First-principles data

Compound	Case	Theory	Remark	Result
amorphous In-Ga-Zn oxide (In:Ga:Zn = 3:2:1)	O atom (bonded to 2 In and 1 Ga at 1.85 to 2.15 Å), defect-free, quenched sample 7	HSE06 on r2SCAN geometries	such values missed their lab check; a learned potential made the glass	¹⁷O C_Q 5.93 MHz
amorphous InZnO_x (In/Zn = 2/1)	O atom (bonded to 2 In and 1 Zn; to 3 In and 1 Zn without the defect; 3.45 Å from the defect) at an O vacancy holding two H (charge +2; as one H on metal and a hydroxyl; the missing O was bonded to 4 In; nearest metals In at 1.9 Å, In at 2.4 Å, In at 2.5 Å, In at 2.9 Å and Zn at 3.5 Å)	r2SCAN	such values missed their lab check; a learned potential made the glass	¹⁷O C_Q 3.60 MHz; asymmetry parameter of the nuclear quadrupole interaction 0.45
amorphous InGaO_x (In/Ga = 1/5)	O atom (bonded to 3 Ga; 3.51 Å from the defect) at an O vacancy (charge +2; the missing O was bonded to 3 Ga; nearest metals Ga at 1.7 Å, Ga at 2.1 Å, Ga at 2.2 Å, Ga at 2.5 Å and Ga at 3.3 Å)	HSE06 on r2SCAN geometries	such values missed their lab check; a learned potential made the glass	¹⁷O C_Q 4.98 MHz
amorphous GaZnO_x (Ga/Zn = 2/1)	O atom (bonded to 2 Ga and 1 Zn; 3.90 Å from the defect) at interstitial H (charge -1; as a hydroxyl; nearest metals Ga at 2.4 Å, Ga at 2.4 Å, Ga at 2.6 Å, Ga at 2.9 Å and Ga at 3.0 Å)	r2SCAN	such values missed their lab check; a learned potential made the glass; metals trap two of the electrons; includes a lasting rearrangement of the glass	¹⁷O C_Q 5.74 MHz; asymmetry parameter of the nuclear quadrupole interaction 0.28
amorphous InZnO_x (In/Zn = 1/1)	O atom (bonded to 2 In and 2 Zn; 3.09 Å from the defect) at an O vacancy holding one H (charge -1; as H on metal; the missing O was bonded to 1 In and 2 Zn; nearest metals Zn at 1.7 Å, In at 1.9 Å, Zn at 2.0 Å, Zn at 3.1 Å and Zn at 3.4 Å)	HSE06 on r2SCAN geometries	such values missed their lab check; a learned potential made the glass; it may ionize in a larger cell; metals trap two of the electrons, and in HSE06 such forms are almost never as stable as charge +1	¹⁷O C_Q 2.52 MHz
amorphous InGaO_x (In/Ga = 2/1)	O atom (bonded to 3 In and 1 Ga; 3.49 Å from the defect) at an O vacancy holding one H (charge +1; as H on metal; the missing O was bonded to 1 In and 2 Ga; nearest metals Ga at 1.8 Å, Ga at 2.0 Å, In at 2.6 Å, In at 3.3 Å and In at 3.3 Å)	HSE06 on r2SCAN geometries	such values missed their lab check; a learned potential made the glass	¹⁷O C_Q -3.78 MHz
amorphous oxide with a metal composition of In:Ga:Zn = 5:1:6	O atom (bonded to 2 In and 1 Zn; to 3 In and 1 Zn without the defect; 2.94 Å from the defect) at an O vacancy holding one H (charge +1; as H on metal; the missing O was bonded to 1 In and 2 Zn; nearest metals Zn at 1.9 Å, Zn at 2.0 Å, In at 2.3 Å, Zn at 2.8 Å and Zn at 3.1 Å)	r2SCAN	such values missed their lab check; a learned potential made the glass; includes a lasting rearrangement of the glass	¹⁷O C_Q 2.40 MHz; asymmetry parameter of the nuclear quadrupole interaction 0.05
amorphous InGaO_x (In/Ga = 1/2)	O atom (neighbours Ga at 1.87 Å (which has 4 O), Ga at 2.02 Å (3 O), In at 2.10 Å (5 O), In at 2.34 Å (6 O); 2.65 Å from the defect) at an O vacancy holding two H (charge 0; as two H on metals; the missing O was bonded to 2 Ga; nearest metals Ga at 1.7 Å, Ga at 1.9 Å, Ga at 2.6 Å, In at 3.4 Å and In at 3.5 Å)	HSE06 on r2SCAN geometries	such values missed their lab check; a learned potential made the glass; includes a lasting rearrangement of the glass	¹⁷O C_Q 3.26 MHz; asymmetry parameter of the nuclear quadrupole interaction 0.59
amorphous InZnO_x (In/Zn = 1/2)	O atom (bonded to 1 In and 3 Zn; 3.22 Å from the defect) at an O vacancy holding two H (charge +2; as one H on metal and a hydroxyl; the missing O was bonded to 1 In and 3 Zn; nearest metals Zn at 1.7 Å, In at 1.9 Å, Zn at 2.2 Å, Zn at 2.7 Å and In at 3.3 Å)	LAK on r2SCAN geometries	such values missed their lab check; a learned potential made the glass	¹⁷O C_Q 2.11 MHz
Ga₂O₃ with an amorphous structure	O atom (bonded to 3 Ga; 2.10 Å from the defect) at interstitial H (charge -1; as a hydroxyl; nearest metals Ga at 2.4 Å, Ga at 2.5 Å, Ga at 2.8 Å, Ga at 3.0 Å and Ga at 3.0 Å)	HSE06 on r2SCAN geometries	such values missed their lab check; a learned potential made the glass; metals trap two of the electrons; includes a lasting rearrangement of the glass	¹⁷O C_Q 5.39 MHz
amorphous oxide with a metal composition of In:Ga:Zn = 1:4:1	O atom (bonded to 1 In and 2 Ga; 3.50 Å from the defect) at an O vacancy (charge +2; the missing O was bonded to 1 Ga and 2 Zn; nearest metals Ga at 2.2 Å, Zn at 2.4 Å, Zn at 2.6 Å, Ga at 3.2 Å and Ga at 3.5 Å)	HSE06 on r2SCAN geometries	such values missed their lab check; a learned potential made the glass; includes a lasting rearrangement of the glass	¹⁷O C_Q 5.25 MHz
amorphous InGaO_x (In/Ga = 1/1)	O atom (bonded to 3 In and 1 Ga; 3.44 Å from the defect) at interstitial H (charge +1; as a hydroxyl; nearest metals Ga at 2.4 Å, Ga at 2.5 Å, In at 2.6 Å, In at 2.6 Å and In at 2.7 Å)	r2SCAN	such values missed their lab check; a learned potential made the glass	¹⁷O C_Q 1.91 MHz; asymmetry parameter of the nuclear quadrupole interaction 0.46
amorphous In-Zn oxide (In:Zn = 1:5)	O atom (bonded to 2 In and 2 Zn; 3.23 Å from the defect) at an O vacancy holding one H (charge +1; as H on metal; the missing O was bonded to 1 In and 3 Zn; nearest metals Zn at 2.1 Å, Zn at 2.2 Å, Zn at 2.4 Å, In at 2.4 Å and Zn at 3.1 Å)	r2SCAN	such values missed their lab check; a learned potential made the glass; the sign means little, as η is near 1	¹⁷O C_Q 4.32 MHz; asymmetry parameter of the nuclear quadrupole interaction 0.93
amorphous oxide with a metal composition of In:Ga:Zn = 1:3:6	O atom (bonded to 1 Ga and 2 Zn; 2.92 Å from the defect) at interstitial H (charge -1; as H on metal; nearest metals Zn at 1.6 Å, Zn at 1.7 Å, Zn at 2.8 Å, Zn at 2.8 Å and Ga at 2.9 Å)	r2SCAN	such values missed their lab check; a learned potential made the glass; usually not the lowest form at this charge; includes a lasting rearrangement of the glass	¹⁷O C_Q 3.45 MHz; asymmetry parameter of the nuclear quadrupole interaction 0.34
amorphous oxide with a metal composition of In:Ga:Zn = 2:3:1	O atom (bonded to 3 Ga; 2.59 Å from the defect) at an O vacancy (charge +2; the missing O was bonded to 2 Ga and 1 Zn; nearest metals Ga at 1.7 Å, Ga at 2.3 Å, Zn at 2.5 Å, Ga at 3.4 Å and Zn at 3.7 Å)	r2SCAN	such values missed their lab check; a learned potential made the glass; includes a lasting rearrangement of the glass	¹⁷O C_Q 5.93 MHz; asymmetry parameter of the nuclear quadrupole interaction 0.65
amorphous InGaO_x (In/Ga = 3/1)	O atom (bonded to 2 In and 1 Ga; 2.08 Å from the defect) at an O vacancy (charge 0; the missing O was bonded to 2 In and 2 Ga; nearest metals Ga at 1.7 Å, In at 2.3 Å, Ga at 2.4 Å, In at 2.5 Å and Ga at 3.5 Å)	HSE06 on r2SCAN geometries	such values missed their lab check; a learned potential made the glass; the structure isn't a minimum in HSE06; it may ionize in a larger cell	¹⁷O C_Q 6.80 MHz
amorphous oxide with a metal composition of In:Ga:Zn = 3:1:1	O atom (bonded to 2 In and 1 Ga at 1.86 to 2.19 Å), pristine, quenched model 8	HSE06 on r2SCAN geometries	such values missed their lab check; a learned potential made the glass	¹⁷O C_Q 5.63 MHz
amorphous GaZnO_x (Ga/Zn = 5/1)	O atom (bonded to 2 Ga and 1 Zn; 2.74 Å from the defect) at an O vacancy holding two H (charge 0; as two H on metals; the missing O was bonded to 3 Ga; nearest metals Ga at 1.7 Å, Ga at 1.9 Å, Ga at 2.0 Å, Ga at 3.2 Å and Zn at 3.2 Å)	HSE06 on r2SCAN geometries	such values missed their lab check; a learned potential made the glass; includes a lasting rearrangement of the glass	¹⁷O C_Q 6.72 MHz
amorphous oxide with a metal composition of In:Ga:Zn = 10:1:1	O atom (bonded to 4 In; 2.85 Å from the defect) at interstitial H (charge -1; as H on metal; nearest metals In at 1.8 Å, In at 2.6 Å, In at 2.9 Å, In at 3.0 Å and In at 3.1 Å)	r2SCAN	such values missed their lab check; a learned potential made the glass; the structure isn't a minimum in HSE06; usually not the lowest form at this charge	¹⁷O C_Q 3.35 MHz; asymmetry parameter of the nuclear quadrupole interaction 0.56
amorphous oxide with a metal composition of In:Ga:Zn = 2:1:3	O atom (bonded to 2 In and 1 Zn; 3.36 Å from the defect) at an O vacancy (charge 0; the missing O was bonded to 2 In and 2 Zn; nearest metals In at 1.6 Å, Zn at 1.8 Å, In at 2.3 Å, Zn at 2.5 Å and Zn at 3.4 Å)	LAK on r2SCAN geometries	such values missed their lab check; a learned potential made the glass	¹⁷O C_Q 4.78 MHz
amorphous Ga-Zn oxide (Ga:Zn = 1:1)	O atom (bonded to 3 Ga; 3.76 Å from the defect) at an O vacancy holding one H (charge +1; as H on metal; the missing O was bonded to 1 Ga and 2 Zn; nearest metals Zn at 2.0 Å, Ga at 2.1 Å, Zn at 2.3 Å, Ga at 2.9 Å and Ga at 3.2 Å)	LAK on r2SCAN geometries	such values missed their lab check; a learned potential made the glass; the sign means little, as η is near 1	¹⁷O C_Q -3.95 MHz
In₂O₃ with an amorphous structure	O atom (bonded to 4 In; 2.62 Å from the defect) at an O vacancy holding one H (charge +1; as H on metal; the missing O was bonded to 4 In; nearest metals In at 2.3 Å, In at 2.4 Å, In at 2.5 Å, In at 2.5 Å and In at 3.0 Å)	HSE06 on r2SCAN geometries	such values missed their lab check; a learned potential made the glass	¹⁷O C_Q 2.55 MHz
amorphous oxide with a metal composition of In:Ga:Zn = 4:1:1	O atom (bonded to 3 In and 1 Zn at 2.01 to 2.20 Å), pristine, quenched model 5	r2SCAN	such values missed their lab check; a learned potential made the glass; the sign means little, as η is near 1	¹⁷O C_Q -1.77 MHz; asymmetry parameter of the nuclear quadrupole interaction 0.98
InGaZnO₄ with an amorphous structure	O atom (bonded to 3 In; 3.09 Å from the defect) at an O vacancy holding one H (charge -1; as H on metal; the missing O was bonded to 3 In and 1 Zn; nearest metals In at 1.7 Å, Zn at 1.7 Å, In at 2.1 Å, In at 2.5 Å and Ga at 3.6 Å)	HSE06 on r2SCAN geometries	such values missed their lab check; a learned potential made the glass; it may ionize in a larger cell; metals trap two of the electrons, and in HSE06 such forms are almost never as stable as charge +1	¹⁷O C_Q 5.21 MHz